## [TaO(C2HO4)(C2O4)(H2O)2] (solvent: water), pentagonal bipyramidal, singlet, ligand bound by 4 carboxyl O, protonated at carboxyl O; ligand, in any protonation state: oxalate
ωB97M-V/SMD//B3LYP-D4 with no outer waters results
Ta partial atomic charge (IAO): 1.93 e
IAO-derived net charge of bound C2HO4: -0.42 e
IAO-derived net charge of bound C2O4: -1.23 e
mean q_IAO per H₂O ligand: 0.20 e
intrinsic atomic orbital (IAO) partial charge of the oxo ligand: -0.69 e
IAO charge on the most positive H: 0.457 e

## H2O impurity (one molecule, intact or as two OH) in underdense amorphous InGaZnO4 (5.53 g/cm³), at a site beside a void where it rests at charge 0 as two hydroxyls, with O bonded to Zn at 1.92 Å, In at 2.13 Å, and O bonded to Zn at 1.89 Å, Zn at 1.93 Å
HSE06 (relaxed in HSE06) results
remark: a learned potential made the glass; not checked against measurements, and a related check on crystals missed; one site in one model
ΔE(molecule → 2 OH): -0.29 eV

## quartz (silica) in P3221, N interstitial
r2SCAN with HSE06 band edges results
remark: a lower state may be missing; a charge may not be stable; an unsure finite-size correction; the carriers may be the host's own; the host's gap may be too narrow
(+3/+2) level relative to the valence band maximum: 0.30 eV
(+3/+2) level's depth below the conduction band minimum: 7.50 eV

## rutile magnesium fluoride in P42/mnm, P interstitial
r2SCAN with HSE06 band edges results
remark: a lower state may be missing
most positive stable charge: 5 e
lowest stable charge state: -3 e

## pristine Mo(110), HfCl4 adsorbed on a full inhibitor layer of butanethiol (bound by BuSH → C4H9S* + ½ H2; 5.9 per nm²), 1.54 nm² cell, gas at 10 Pa
transition-state theory on optB88-vdW//r2SCAN+rVV10 results
remark: not checked against measurements; with estimated vibrations
log10 θ_eq of the intact molecule at 250 °C, neglecting reactions: -9.2

## the reaction SiH3SiH2SiH2* → SiH2SiH2* + SiH3* on Si-terminated TaSi2(10-12)
optB88-vdW//rev-vdW-DF2 results
remark: the same calculation in rev-vdW-DF2 missed its lab check
energy barrier for the surface reaction from the adsorbed initial state: 0.44 eV

## second transition state in the aqueous cleavage of the Si-H bond of Si(GeH3)2F-H (a cluster model of SiGe) by HF2⁻, 3 further explicit waters, etchant at 1 mol/L, associative path; at this point: Si-F forms and H transfer
B3LYP-D4/C-PCM results
length of the Si–H bond to the leaving group: 1.504 Å
magnitude of the imaginary vibrational frequency: 225 cm^-1
forming Si–F bond distance: 2.263 Å
angle between the forming bond and the leaving-group bond: 177 degrees

## Co(Me-amd)2 adsorbed on Co(0001), Me-amd: N,N'-dimethylacetamidinate
rev-vdW-DF2 results
remark: this method missed its lab check on binding energies
adsorption Gibbs free energy ΔG_ads(T, p) at T = 200 °C and p = 10 Pa, harmonic approximation: -1.41 eV
adsorption Gibbs free energy ΔG_ads(T, p) at T = 300 °C and p = 10 Pa, harmonic approximation: -0.98 eV
adsorption Gibbs free energy ΔG_ads(T, p) at T = 400 °C and p = 10 Pa, harmonic approximation: -0.56 eV

## isolated Y adatom on single-layer MoS2
HSE06//r2SCAN+rVV10 results
remark: the same calculation in r2SCAN+rVV10 missed its lab check on barriers; the program warned about an electronic state
minimum activation energy for surface diffusion by hopping: 0.239 eV

## amorphous mixed oxide of indium, gallium and zinc in the atomic proportions 1:1:4, H atom (neighbours Ga at 1.53 Å (which has 3 O), In at 2.32 Å (5 O); nearest O at 2.09 and 2.52 Å) at interstitial H (charge -1; as H on metal; nearest metals Ga at 1.5 Å, In at 2.3 Å, Zn at 2.5 Å, Zn at 2.5 Å and Zn at 3.1 Å)
HSE06 on r2SCAN geometries results
remark: such values missed their lab check, which had only other elements; a learned potential made the glass; usually not the lowest form at this charge; includes a lasting rearrangement of the glass
electric quadrupole coupling constant C_Q of the ²H nucleus: 0.082 MHz
quadrupole asymmetry parameter η: 0.17

## (2×1) Si(100) with H on every dimer atom, one each, etch step (*Si)SiH3 + *Si-H → *Si-*Si + SiH4(g), where the two that stay were already bonded before the step (SiH4 leaving, with a neighbour's H; once the site has reacted with 2 H2), 1.18 nm² cell
rev-vdW-DF2//r2SCAN+rVV10 results
remark: r2SCAN+rVV10 missed its lab check on desorption; a better way to the gas may need less
desorption energy of the gaseous reaction product: 0.06 eV

## gaseous AlH(tBu), name: (tert-butyl)hydridoaluminium
ωB97M-V//ωB97X-D3(BJ) results
remark: not checked against measurements
first vertical ionization energy: 6.94 eV
vertical electron affinity (VEA): 0.79 eV
EA_ad: 1.16 eV
vertical detachment energy of the anion: 1.39 eV

## 1L-NbOBr2 in the NbOI2-type phase, at +2% biaxial strain, in a form with the cell's two metals shifted opposite ways, on the polar form's lattice
r2SCAN+rVV10 results
remark: not checked against measurements
ΔE relative to the polar phase: 13.69 meV per 8-atom cell

## substitutional Al_Hf in the Ti3AlC(001)-electrode/a-HfO2/Ti3AlC(001)-electrode stack, 2.9 Å from the electrode's outer plane at interface 1, at a site bonded to 1 Al + 5 O, 7.2×10¹³ per cm²
DFT (PBEsol) results
remark: one site in one model; includes a wider rearrangement of the stack; another form of the defect shifts it differently; the oxide holds a little charge at the Fermi level; only its sign was checked against measurements
change in electron barrier height, ΔΦ_B,n (positive = higher EWF): -0.16 eV

## bare Ru(0001), reaction RuO4 → RuO4* (between the inhibitors) at a full inhibitor layer of butanethiol (bound by BuSH → C4H9S* + ½ H2; 5.7 per nm²), 1.57 nm² cell
r2SCAN+rVV10 results
remark: not checked against measurements; the inhibitors move aside, over an unknown barrier
energy of the adsorbed products relative to the separated reactants: -3.06 eV

## pristine W(110), full inhibitor layer of 2,2,6,6-tetramethyl-3,5-heptanedione (enol) (bound by Hthd → C11H19O2* + ½ H2), 1.48 nm² cell, 1.3 molecules per nm²
r2SCAN+rVV10 results
remark: this form may be reached only by further steps
work function Φ: 3.40 eV

## SiO2 on Si(001) (model 4), Si dangling bond (backed by three O) (charge +1; 4.3 Å into the amorphous SiO2 from the interface; nearest its centre are Si at 0.0 Å, O at 1.6 Å and O at 1.6 Å) in a stack
PBEsol on HSE06 geometries results
remark: atoms' shifts narrowly missed their lab check; one small model of the interface
initial-state contribution to the defect-induced Si 2p binding-energy shift of an atom 3.3 Å from the defect's center: 1.62 eV
defect-induced initial-state O 1s binding-energy shift for one atom 3.5 Å from the defect center (3rd highest value among 3 site types at that distance): 0.62 eV
defect-induced O 1s core-level binding energy shift (initial-state approximation, single atom at 3.5 Å from the defect centre, 2nd highest in value of 3 groups there): 1.19 eV
change in O 1s binding energy on introducing the defect (initial-state model, single-atom value, highest among 3 kinds of site 3.5 Å from the defect centre): 1.26 eV
defect-induced chemical shift of the oxygen 1s binding energy (initial state, one atom, lower-valued of 2 environments at 3.6 Å from the defect centre): 0.56 eV
defect-induced initial-state O 1s binding-energy shift for one atom 3.6 Å from the defect center (higher-valued of 2 site types at that distance): 0.63 eV

## CH3CHCC on Co/Si-terminated CoSi2(110)
optB88-vdW//rev-vdW-DF2 results
remark: the same calculation in rev-vdW-DF2 missed its lab check
reaction energy of formation from gaseous CH4 and gaseous H2: 4.55 eV

## RhAl(110) slab with one C atom substituted at the Rh site 0.2 Å below its Al/Rh-terminated surface, C relaxes off the site
RPBE on rescaled rev-vdW-DF2 geometries results
remark: the same calculation in rev-vdW-DF2 missed its lab check on pure metals
substitutional defect formation energy (μ_C from gaseous CH4 minus 2 H2, μ_Rh from bulk solid Rh): 5.53 eV
energy of the impurity at this site relative to the same kind of site 4.3 Å deep (negative means more stable here): -1.34 eV

## HF-mediated Si–N bond breaking with H3O⁺ participation in the Si(NH2)3-N(SiH3)2 cluster model of SiN_x in aqueous media, 3 further explicit waters, etchant at 1 mol/L, its parts already together, associative path
PBE0-D3(BJ)/SMD//B3LYP-D4 results
remark: this method missed its lab check
ΔG(separated reactants → adduct Int4) at 25 °C: -151.3 kJ/mol
ΔG(TS5) vs. separated reactants (2 H transfers, 25 °C): -75.4 kJ/mol
G(fifth intermediate, adduct) − G(separated reactants) at 25 °C: -87.5 kJ/mol
ΔG(TS6, Si–N cleavage) vs. separated reactants at 25 °C: -77.6 kJ/mol
ΔG_PC relative to isolated reactants (T = 25 °C): -179.5 kJ/mol

## monoclinic zirconia in P21/c, Ru dopant on a Zr site, net spin 1 μB at charge -3 and 0 μB at charge -4, in a metastable form at charge -3
HSE06 hybrid DFT results
remark: one charge is never the lowest (negative U)
(−3/−4) level relative to the valence band maximum: 4.68 eV
(−3/−4) level's depth below the conduction band minimum: 0.61 eV

## AlH(acac) adsorbed on Cu(111), acac: acetylacetonate
RPBE//rev-vdW-DF2 results
remark: the same calculation in rev-vdW-DF2 missed its lab check
formation energy relative to Al(s), CH4(g), H2O(g) and H2(g): 4.75 eV

## Pmmn Cu3Al(100) with one adsorbed N atom per cell, 92 Å² surface cell, with the a axis shorter than b
LAK + Boltzmann transport results
remark: the same calculation in r2SCAN missed its lab check on pure metals
1 - p (0 for a specular surface): 0.543
current-direction-averaged slope of film resistivity versus inverse thickness per surface, thick-film limit: 9.59 μΩ cm nm
dρ/d(1/t) per surface in the thick-film limit, J ∥ [001]: 8.92 μΩ cm nm
dρ/d(1/t) per surface in the thick-film limit, J ∥ [010]: 10.25 μΩ cm nm
σ_diff per defect: 40.4 Å²
defect-induced increase in the resistivity-thickness product, scaled to a defect density of 1 nm⁻²: 7.13 μΩ cm nm

## perovskite SrTiO3 with 1 Y for Ti and 1 Ta for Ti in 4 formula units, lowest arrangement found, stress-free, space group P1, pseudocubic axes a ≤ b ≤ c
r2SCAN+rVV10 results
remark: this method missed its lab check; the cell is polar, so this may be a frozen ferroelectric's response; omits the quantum motion that keeps real SrTiO3 non-polar
polar soft-mode frequency ω_SM along a: 69 cm^-1
soft phonon frequency for polarization along b: 163 cm^-1
soft-mode frequency along the c axis: 90 cm^-1
soft-mode dielectric strength normalised to the sum over all polar phonons (E ∥ a): 0.34
soft-mode fraction of the ionic dielectric constant along b: 0.13
fraction of the c-axis ionic permittivity due to the soft mode: 0.14

## a free-standing (111) film of 5 cation layers cut from polar orthorhombic (Pca21) Hf0.5Zr0.5O2, polar axis c, Hf and Zr in alternate planes, with 4 H2O taken up on each face and 1 × (H⁺ taken off on the positive face and H⁺ added on the negative face) per 45 Å² cell
r2SCAN+rVV10 results
remark: not checked against measurements
Δd_1,2/d_bulk (cation layers counted from the positive-polarization face): -0.5 %
Δd_2,3/d_bulk (cation layers counted from the positive-polarization face): -0.3 %
Δd_3,4/d_bulk (cation layers counted from the positive-polarization face): -0.1 %
Δd_4,5/d_bulk (cation layers counted from the positive-polarization face): -0.3 %

## gas-phase reaction MoF6 + SiH(NH2)3 → MoHF5 + SiF(NH2)3, second reactant: a molecular model of a hydride on nitride; surface modeled: silicon nitride
transition-state theory with Eckart tunneling on PBE0-D3(BJ)//ωB97X-D3(BJ) results
remark: not checked against measurements
log₁₀[k_∞(100 °C)/(cm³ molec⁻¹ s⁻¹)]: -18.9
log₁₀[k_∞(200 °C)/(cm³ molec⁻¹ s⁻¹)]: -18.0
log₁₀[k_∞(300 °C)/(cm³ molec⁻¹ s⁻¹)]: -17.4
log₁₀[k_∞(400 °C)/(cm³ molec⁻¹ s⁻¹)]: -17.0

## interstitial O at the coincidence interface of tetragonal MoSi2(110) with Ru(0001), one solute atom per 1.24 nm², matched at 7:19 surface cells, rotated by 4.2°, Ru strained by 1.6% and 1.3%
r2SCAN meta-GGA results
remark: not checked against measurements; an idealized interface, with no sites tried inside the Ru; the conductor would break within itself first
free-surface segregation energy from an interstitial site in bulk MoSi2 (negative if bound) (solute on the Ru fracture surface): -4.44 eV

## fourth transition state in the aqueous cleavage of the Si-O bond of SiF3-OSi(OH)F2 (a cluster model of SiO2) by F⁻, 3 further explicit waters, etchant at 1 mol/L, associative path; at this point: Si-O breaks
ωB97M-V/SMD//B3LYP-D4 results
remark: the vibrations don't confirm a saddle
WBI of the Si–O bond to the leaving group: 0.14
IAO charge on the central Si atom: 2.01 e
leaving O atom charge (IAO): -0.89 e

## reaction CH4* → CH3* + H* on Al-terminated θ-CuAl2(001) precovered with 8.2 CH3 per nm², 1.46 nm² cell
harmonic transition-state theory on r2SCAN+rVV10//rev-vdW-DF2 results
remark: the same calculation in rev-vdW-DF2 missed its lab check on clean surfaces' barriers; the surface itself rearranges
log₁₀ of the forward rate constant k_f (s⁻¹) at 200 °C: -14.4
log₁₀ of the forward rate constant k_f (s⁻¹) at 300 °C: -10.3
log₁₀ of the forward rate constant k_f (s⁻¹) at 400 °C: -7.4
decadic logarithm of the reactive sticking coefficient at 300 °C in the absence of blocking by the layer: -21.8

## (0001) LaF3, reaction La(N2H4)* + 3 F* → La vacancy + LaF3(N2H4)(g) at a top La atom (originally bonded to 9 F), 1.33 nm² cell
RPBE//r2SCAN+rVV10 results
remark: not checked against measurements
etch product desorption energy: 2.76 eV

## 4H-silicon carbide, Cr dopant on a Si site, on the 2b site with 4 C neighbours at a mean 1.89 Å, with the pure elements as reservoirs
rev-vdW-DF2 with HSE06 band edges results
remark: not checked against measurements
formation energy (E_F = E_g/2): 2.57 eV
ground-state defect charge for E_F − E_V = E_g/2: 0.00 e

## gas-phase dissociation GeMe2Et → GeMe2 + C2H5
CCSD(T)//ωB97X-D3(BJ) results
remark: not checked against measurements; a structure keeps a stray imaginary mode
bond strength (BDE, 0 K): 1.92 eV